Simulation summary

crystal & space group & system & theory & remark & result \\
\hline
Y2Rh5P2 & P4/mmm & - & MS-B86bl & - & average DOS within approximately ±0.4 eV of the Fermi level 0.445 states/eV per atom \\
La2Pd2PAsO2 & P4mm & - & r2SCAN meta-GGA & - & average DOS within approximately ±0.4 eV of the Fermi level 0.379 states/eV per atom \\
Cu1 Mg3 Y2 & R-3m & calcium substituting for yttrium (Ca_{Y}), 1 out of 8 & HISS & - & average DOS within approximately ±0.4 eV of the Fermi level 0.615 states/eV per atom \\
Hf2 Zr7 & P-62m & titanium substituting for zirconium (Ti_{Zr}) (11-fold site), 1 out of 21 & optPBE-vdW & - & average DOS within approximately ±0.4 eV of the Fermi level 1.201 states/eV per atom \\
2H-NbS2 & P63/mmc & - & BEEF-vdW & - & average DOS within approximately ±0.4 eV of the Fermi level 0.709 states/eV per atom \\
B7 N5 P2 & R3m & - & r²SCAN+D4 & - & average DOS within approximately ±0.4 eV of the Fermi level 0.052 states/eV per atom \\
C3 In2 N3 Ti8 & P-3m1 & - & r2SCAN meta-GGA & - & average DOS within approximately ±0.4 eV of the Fermi level 0.331 states/eV per atom \\
Sc6In2O & Fm-3m & neutral O vacancy, 36-atom cell & r2SCAN meta-GGA & - & average DOS within approximately ±0.4 eV of the Fermi level 1.053 states/eV per atom \\
Ag1 La4 Pd3 & Pmm2 & lithium substituting for palladium (Li_{Pd}) (site 1 of 3), 1 out of 12 & HSE06 hybrid DFT & - & average DOS within approximately ±0.4 eV of the Fermi level 0.685 states/eV per atom \\
Ba2Ag4InSn3 & C222 & Ge substituting for Sn (5-fold site), 1 in 9 & r2SCAN meta-GGA & - & average DOS within approximately ±0.4 eV of the Fermi level 0.483 states/eV per atom \\
CrPd14Ga & P4/mmm & - & HSE12 & - & average DOS within approximately ±0.4 eV of the Fermi level 0.418 states/eV per atom; spin polarization around the Fermi energy 46.08 %; maximum local spin moment 3.727 μ_B \\
C1 Nb1 V1 & C2/m & neutral vanadium antisite on the niobium site, supercell of 36 atoms & optPBE-vdW & - & average DOS within approximately ±0.4 eV of the Fermi level 0.638 states/eV per atom \\
Ge2 Ni5 & Cccm & - & DFT (PBEsol) & - & average DOS within approximately ±0.4 eV of the Fermi level 0.711 states/eV per atom \\
L12 TaCo3 & Pm-3m & indium substituting for cobalt (In_{Co}), 1 out of 24 & DFT-LDA & - & average DOS within approximately ±0.4 eV of the Fermi level 1.044 states/eV per atom \\
In5S8 & I-4m2 & - & HSE06 hybrid DFT & - & average DOS within approximately ±0.4 eV of the Fermi level 0.647 states/eV per atom \\
Al1 Mg6 O8 & Fm-3m & neutral oxygen vacancy defect (Vac_{O}) (5-fold site), supercell of 60 atoms & AM05 & - & average DOS within approximately ±0.4 eV of the Fermi level 0.480 states/eV per atom \\
Ti2CdC MAX phase & - & neutral cadmium vacancy defect (Vac_{Cd}), supercell of 32 atoms & DFT (PBEsol) & - & average DOS within approximately ±0.4 eV of the Fermi level 0.689 states/eV per atom \\
Au1 Bi1 Cu1 In1 & P3m1 & neutral indium antisite on the bismuth site (In_{Bi}), supercell of 36 atoms & DFT (PBEsol) & - & average DOS within approximately ±0.4 eV of the Fermi level 0.367 states/eV per atom \\
Sm1 Te6 Tl9 & I4/m & antimony substituting for tellurium (Sb_{Te}) (10-fold site), 16.7% Sb-doped & HSE12s & - & average DOS within approximately ±0.4 eV of the Fermi level 0.419 states/eV per atom; spin polarization around the Fermi energy 17.56 %; net spin magnetisation per cell 5.461 μ_B; maximum local spin moment 5.941 μ_B \\
L10 VIr & - & iron substituting for iridium (Fe_{Ir}), 1 out of 16 & MGGAC & - & average DOS within approximately ±0.4 eV of the Fermi level 1.023 states/eV per atom \\
Hf1 Mn4 V1 & F-43m & neutral vanadium vacancy defect (Va_{V}), supercell of 24 atoms & LAK & doubtful & average DOS within approximately ±0.4 eV of the Fermi level 0.845 states/eV per atom; spin polarization around the Fermi energy -8.64 %; net spin magnetisation per cell 30.08 μ_B; maximum local spin moment 2.981 μ_B \\
BaMg6Sn2 & P4/mmm & Ag substituting for Mg (14-fold site), 1 in 24 & DFT (PBEsol) & - & average DOS within approximately ±0.4 eV of the Fermi level 0.355 states/eV per atom \\
Pd2In3 & P-3m1 & Pb substituting for In (6-fold site), 5.56% Pb & r²SCAN+SOC & - & average DOS within approximately ±0.4 eV of the Fermi level 0.276 states/eV per atom \\
PdCuSn4 & Fmmm & - & r²SCAN+D3(BJ)-ATM & - & average DOS within approximately ±0.4 eV of the Fermi level 0.390 states/eV per atom \\